DFT results

SrGeS2 (P4/mmm) by LAK → m_e* 0.20 m₀
GdOH (R-3m), under biaxial strain of +3% in the (0001) plane by PBEsol+SOC → harmonic average of the effective mass of holes over crystal directions 0.768 m₀, maximum local spin moment 6.736 μB, largest single-atom μ_orb (magnitude) 0.019 μB